DFT results

At the PBEsol level, Si: silicon with 1 As and 1 B added, and 1 Si removed, in charge state −1, structure 01d30c shows an energy relative to the starting structure of -0.52 eV.